DFT results

Formula & Case & Theory & Remark & lg(A/s⁻¹) for the forward reaction of the adsorbed reactant, T = 250 °C & log10 of the surface reaction rate constant relative to the adsorbed state, k in s⁻¹, T = 250 °C \\
\hline
pristine Mo(110) & reaction GaCl3 → GaCl2* + Cl* at a full inhibitor layer of (dimethylamino)trimethylsilane (bound by SiMe3(NMe2) → SiC5H14N* + ½ H2; 2.0 per nm²), A = 1.54 nm², P = 10 Pa & transition-state theory on r2SCAN+rVV10 & not checked against measurements; a lower path may exist; from a constrained structure, not a true saddle; the inhibitors move aside, over an unknown barrier; the top may be a constrained point on the way into the layer; with estimated vibrations & 13.5 & -5.4 \\